gas-phase reaction In(OtBu)3 → In(OH)(OtBu)2 + Me2C=CH2
functional: CCSD(T)//PBE0-D3(BJ)
remark: not checked against measurements
molar enthalpy of reaction, Δ_rH_m, at 298 K: 66.8 kJ/mol

the gas-phase reaction Ti(MeCp)(OtBu)3 → Ti(MeCp)(OH)(OtBu)2 + Me2C=CH2
functional: ωB97M-V//PBE0-D3(BJ)
remark: not checked against measurements
molar enthalpy of reaction, Δ_rH_m, at 298 K: 77.1 kJ/mol
ΔG (298 K, 1 bar): 19 kJ/mol
ΔG (500 K, 1 bar): -23 kJ/mol
ΔG (700 K, 1 bar): -65 kJ/mol

gas-phase reaction RuOF3 → RuOF2 + F
functional: rev-vdW-DF2//PBE0-D3(BJ)
remark: not checked against measurements; a ground state's spin is unsure
298 K enthalpy of reaction: 346.4 kJ/mol

gas-phase reaction cymene → cyclo[C(CH3)CHCHC(CHCH3)CHCH] + CH3, cymene: p-cymene
functional: CCSD(T)//PBE0-D3(BJ)
298 K enthalpy of reaction: 319.3 kJ/mol

gas-phase reaction Al(CH3CH(CH2)CH3)Cl2 → Al(CH3CHCH2)Cl2 + CH3
functional: rev-vdW-DF2//PBE0-D3(BJ)
remark: not checked against measurements
298 K enthalpy of reaction: 313.6 kJ/mol

gas-phase reaction between SiCl(CH3)3 and atomic H yielding SiCl(CH2)(CH3)2 and H2 by abstraction
functional: PW6B95-D3(BJ)//ωB97X-D3(BJ)
H(products) − H(reactants) at 298 K: -7.4 kJ/mol

gas-phase reaction CH3C(CH2)NC(CH3)NC(CH3)CH3 → CH3C(CH3)NC(CH3)NH + CH2CCH2
functional: CCSD(T)//PBE0-D3(BJ)
remark: not checked against measurements
298 K enthalpy of reaction: 141.6 kJ/mol

the gas-phase reaction Ag(OEt) → Ag(OH) + C2H4
functional: PBE0-D3(BJ)
remark: not checked against measurements
molar enthalpy of reaction, Δ_rH_m, at 298 K: 70.9 kJ/mol
entropy of reaction at 298 K and 1 bar: 145 J/(mol K)

gas-phase reaction BiMe3 + HF → BiMe2F + CH4
functional: ωB97M(2)//PBE0-D3(BJ)
remark: not checked against measurements
molar enthalpy of reaction, Δ_rH_m, at 298 K: -80.8 kJ/mol

the gas-phase reaction Ag(Me-amd) + H2O → Ag(OH) + HMe-amd, Me-amd: N,N'-dimethylacetamidinato
functional: PBE0-D3(BJ)
remark: not checked against measurements
molar enthalpy of reaction, Δ_rH_m, at 298 K: 49.1 kJ/mol
entropy of reaction at 298 K and 1 bar: 16 J/(mol K)

the gas-phase ligand exchange Mo(CH2CHCH2)Cp(CO)2 + AlCl3 → Mo(CH2CHCH2)Cl(CO)2 + AlCpCl2
functional: ωB97M-V//ωB97X-D3(BJ)
remark: not checked against measurements
H(products) − H(reactants) at 298 K: 171.4 kJ/mol
Gibbs free energy of reaction at 100 °C and 1 bar: 156.5 kJ/mol
Gibbs free energy of reaction at 200 °C and 1 bar: 152.7 kJ/mol
Gibbs free energy of reaction at 300 °C and 1 bar: 148.9 kJ/mol
Gibbs free energy of reaction at 400 °C and 1 bar: 145.2 kJ/mol

gas-phase reaction Co(acac)2 → Co(CH3C(O)CHCO)(acac) + CH3, acac: acetylacetonate
functional: r2SCAN-D4//PBE0-D3(BJ)
remark: not checked against measurements; a ground state's spin is unsure
298 K enthalpy of reaction: 295.9 kJ/mol

gas-phase reaction SiI3CH2CHCH2 → SiI2CHCHCH2 + HI
functional: RPBE//PBE0-D3(BJ)
remark: not checked against measurements
298 K enthalpy of reaction: 225.5 kJ/mol

gas-phase reaction Si(CH3)3(OH) → Si(CH2)(CH3)2(OH) + H
functional: RPBE//PBE0-D3(BJ)
remark: not checked against measurements
298 K enthalpy of reaction: 398.3 kJ/mol

gas-phase reaction Al(C2H5)2F → Al(C2H5)F + C2H5
functional: PBE0-D3(BJ)
remark: not checked against measurements
298 K enthalpy of reaction: 303.4 kJ/mol
entropy of reaction at 298 K and 1 bar: 183 J/(mol K)

insertion MoOCl4(g) + SiF2(g) → MoO(SiClF2)Cl3(g)
functional: r2SCAN-D4//ωB97X-D3(BJ)
remark: the same calculation in ωB97M-V missed its lab check on transition metals' reaction enthalpies
H(products) − H(reactants) at 298 K: -195.7 kJ/mol

gas-phase reaction Si(CH3)3(OCH3) + Si(OH)(NH2)3 → Si(CH3)3(OSi(NH2)3) + CH3OH, second reactant: a molecular model of a silanol on nitride; surface modeled: silicon nitride
functional: PBE0-D3(BJ)//ωB97X-D3(BJ)
remark: not checked against measurements
H(products) − H(reactants) at 298 K: -20.4 kJ/mol

gas-phase reaction SiCl(CH3)3 → SiCl(CH3)2 + CH3
functional: rev-vdW-DF2//PBE0-D3(BJ)
remark: not checked against measurements
298 K enthalpy of reaction: 369.8 kJ/mol

gas-phase reaction MoI4 → MoI3 + I
functional: ωB97M(2)//PBE0-D3(BJ)
remark: not checked against measurements
298 K enthalpy of reaction: 232.5 kJ/mol

gas-phase reaction Al(NMe2)3 + H2O → Al(NMe2)2(OH) + HNMe2
functional: PBE0-D3(BJ)
remark: not checked against measurements
molar enthalpy of reaction, Δ_rH_m, at 298 K: -45.4 kJ/mol
entropy of reaction at 298 K and 1 bar: 42 J/(mol K)

gas-phase reaction InEt3 + H2S → InEt2(SH) + C2H6
functional: r2SCAN-D4//PBE0-D3(BJ)
remark: not checked against measurements
molar enthalpy of reaction, Δ_rH_m, at 298 K: -145.1 kJ/mol

gas-phase reaction Al(CH3)3 → Al(CH2)(CH3) + CH4
functional: optB88-vdW//PBE0-D3(BJ)
remark: not checked against measurements
298 K enthalpy of reaction: 242.2 kJ/mol

gas-phase reaction Al(CH3)3 + SiH(OSiH3)3 → AlH(CH3)2 + Si(CH3)(OSiH3)3, second reactant: a molecular model of a hydride; surface modeled: silica
functional: PW6B95-D3(BJ)//ωB97X-D3(BJ)
remark: not checked against measurements
H(products) − H(reactants) at 298 K: -14.1 kJ/mol

gas-phase reaction Al(CH3)3 + SiCl(OSiH3)3 → Al(CH3)2Cl + Si(CH3)(OSiH3)3, second reactant: a molecular model of a chloride; surface modeled: silica
functional: CCSD(T)//ωB97X-D3(BJ)
remark: not checked against measurements
H(products) − H(reactants) at 298 K: -81.4 kJ/mol

gas-phase reaction NbCl4 → NbCl3 + Cl
functional: ωB97M(2)//PBE0-D3(BJ)
remark: not checked against measurements
298 K enthalpy of reaction: 399.4 kJ/mol

gas-phase protolysis Cu(iPr-amd) + N2H4 → Cu(NH2NH) + HiPr-amd, HiPr-amd: N,N'-diisopropylacetamidine, iPr-amd: N,N'-diisopropylacetamidinate
functional: ωB97M-V//ωB97X-D3(BJ)
remark: this method missed its lab check on transition metals' reaction enthalpies
H(products) − H(reactants) at 298 K: 76.4 kJ/mol
Gibbs free energy of reaction at 100 °C and 1 bar: 68.9 kJ/mol
Gibbs free energy of reaction at 200 °C and 1 bar: 66.4 kJ/mol
Gibbs free energy of reaction at 300 °C and 1 bar: 63.8 kJ/mol
Gibbs free energy of reaction at 400 °C and 1 bar: 61.1 kJ/mol

gas-phase reaction CH3N(CH3)CHCHN(CH3)CH3 → CH3N(CH3)CHCHNCH3 + CH3
functional: r2SCAN-D4//PBE0-D3(BJ)
298 K enthalpy of reaction: 206.6 kJ/mol

gas-phase reaction SiCl2(CH3)2 → SiCl(CH2)(CH3) + HCl
functional: ωB97M-V//PBE0-D3(BJ)
remark: not checked against measurements
298 K enthalpy of reaction: 333.2 kJ/mol

gas-phase protolytic ligand exchange between WF6 and (CH3)2NNH2 forming W(CH3N(CH3)NH)F5 and HF
functional: CCSD(T)//ωB97X-D3(BJ)
remark: the same calculation in ωB97M-V missed its lab check on transition metals' reaction enthalpies
H(products) − H(reactants) at 298 K: -29.3 kJ/mol

gas-phase reaction Pt(acac)2 → Pt(CH3C(O)CHCO)(acac) + CH3, acac: acetylacetonate
functional: CCSD(T)//PBE0-D3(BJ)
remark: not checked against measurements
298 K enthalpy of reaction: 335.7 kJ/mol

gas-phase reaction BHCl2 → BHCl + Cl
functional: r2SCAN+rVV10//PBE0-D3(BJ)
remark: not checked against measurements
298 K enthalpy of reaction: 499.0 kJ/mol

gas-phase reaction TaBr5 → TaBr4 + Br
functional: ωB97M-V//PBE0-D3(BJ)
remark: not checked against measurements
298 K enthalpy of reaction: 248.7 kJ/mol